PET-OMat-S (machine-learned potential) predicts that ordered TiPdGe0.5Si0.5 in Pmc2_1 has a shear modulus (Hill average) of 69.90 GPa, a Young's modulus (Hill average) of 182.4 GPa, a Poisson's ratio (Hill average) of 0.305, a longitudinal speed of sound in a polycrystal of 5.810 km/s, a transverse speed of sound in a polycrystal of 3.078 km/s and an elastic Debye temperature of 412.1 K.

r²SCAN predicts that ordered Cd0.8Zn0.2S in R3m (biaxial ε∥ = +1.6%, (0001) plane) has a lattice constant a of 4.147 Å, a lattice constant c of 49.73 Å, a density of 4.543 g/cm³, a mean distance to the nearest neighbour of 2.493 Å, a shortest distance from Cd to its first shell of neighbours of 2.541 Å and a longest distance from Cd to its first shell of neighbours of 2.552 Å.

r2SCANh gives Ga3BAs4 in Cm a theoretical band gap of 1.16 eV.

MACE-MPA-0 (machine-learned potential) gives AuSO4 in I-4 a lowest optical phonon at the zone centre (negative if imaginary) of 56.39 cm⁻¹.

r²SCAN gives MgAuP in P6_3/mmc (at 4 GPa) a change in volume of -4.561 %.

LDA predicts that C30H18 in C2/c (at 2 GPa) has a theoretical band gap of 1.09 eV.

GGA-PBEsol predicts that Y2Sc2O in P4/mmm (at 2 GPa) has a volume of 20.3 Å³/atom.

r²SCAN gives Ba2RhZnSe6 in Fm-3m a density of 5.934 g/cm³, a mean distance to the nearest neighbour of 2.714 Å, a lattice constant a of 10.09 Å and a mean distance from the Rh site to its 6 nearest neighbours of 2.494 Å.

r²SCAN predicts that Pb2Ti4O9F2 in C2/m (biaxial ε∥ = -1%, (010) plane) has a longest distance from O to its first shell of neighbours of 2.053 Å and a strain normal to the (010) plane of 0.710 %.

LDA predicts that Zn3GeS2Se2 in Cmmm has a density of states within about 0.2 eV of the Fermi level of 0.129 states/eV per atom.

PET-MAD-S 1.6 (machine-learned potential) predicts that K2PbBr4 in C2/m has a shear modulus (Hill average) of 7.89 GPa, a Young's modulus (Hill average) of 20.14 GPa, a Poisson's ratio (Hill average) of 0.276, a longitudinal speed of sound in a polycrystal of 2.542 km/s, a transverse speed of sound in a polycrystal of 1.413 km/s and an elastic Debye temperature of 141.5 K.

HSE predicts that NaFeO3 in R-3 has a volume of 11.1 Å³/atom.

HSE predicts that In4N2AsSb in P-4m2 (under uniaxial strain of +1% in the [100] direction) has a density of states within about 0.2 eV of the Fermi level of 0.154 states/eV per atom.

GGA-PBEsol gives NbRuCoPt in Pmmm ((001) plane strained biaxially by +3%, remaining dimensions unchanged) a density of states within about 0.2 eV of the Fermi level of 0.876 states/eV per atom, a mean Fermi velocity of 3.288 10⁵ m/s, an energy relative to the unstrained cell of 45.08 meV/atom and a mean in-plane stress, positive in tension of 16.60 GPa.

HSE predicts that K2AgAuS2 in P-6m2 (P-6m2 chemical order, 50% hetero-pairs) has a theoretical band gap of 0.54 eV.

MACE-MPA-0 (machine-learned potential) predicts that ordered Ge0.25Si0.75 in P-4m2 has a formation energy of 0.01 eV/atom.